Simulation summary

low-density amorphous InGaZnO4 (5.24 g/cm³), Ga atom (bonded to 4 O at 1.86 to 1.92 Å), defect-free, quenched sample 2
functional: HSE06 on r2SCAN geometries
remark: such values missed their lab check; a learned potential made the glass
nuclear quadrupole coupling constant C_Q of ⁷¹Ga: 26.1 MHz